Simulation summary

Formula; Space group; Case; Functional; Result
Zr2GeC MAX phase; -; +2.25% (0001) biaxial strain; PET-OMAD-S (machine-learned potential); "strain-induced change in total energy 13.19 meV per atom; average in-plane stress (tensile positive) 5.596 GPa"
copper indium telluride; Pmn21, No. 31; +1.5% (001) biaxial strain; r2SCAN meta-GGA; "strain-induced change in total energy 2.342 meV per atom; average in-plane stress (tensile positive) 0.808 GPa"
silica; I41/amd, No. 141; uniaxial strain ε = +0.5% along [100]; non-SCC DFTB (tight binding); "strain-induced change in total energy 0.166 meV per atom; σ_uniaxial (tensile > 0) 0.561 GPa"
epsilon-iron monosilicide; -; uniaxial strain ε = +3% along [110]; PET-MAD-S 1.6+D3(BJ) (machine-learned potential); "strain-induced change in total energy 9.541 meV per atom; σ_uniaxial (tensile > 0) 9.534 GPa"
InGeP; P3m1, No. 156; -0.75% (0001) biaxial strain; SG4; "strain-induced change in total energy 1.317 meV per atom; average in-plane stress (tensile positive) -1.077 GPa"
La2Cu2AlGa5; Amm2; -1.2% uniaxial strain along [001]; PET-OMat-S (machine-learned potential); "strain-induced change in total energy 0.650 meV per atom; σ_uniaxial (tensile > 0) -0.858 GPa"
AgF2H; R-3m, No. 166; +2% (0001) biaxial strain; rSCAN; "strain-induced change in total energy 0.385 meV per atom; average in-plane stress (tensile positive) 0.349 GPa"
Au2CdGeS4; Pmn21, No. 31; +1.6% (100) biaxial strain; PET-OMat-S (machine-learned potential); "strain-induced change in total energy 0.859 meV per atom; average in-plane stress (tensile positive) 0.341 GPa"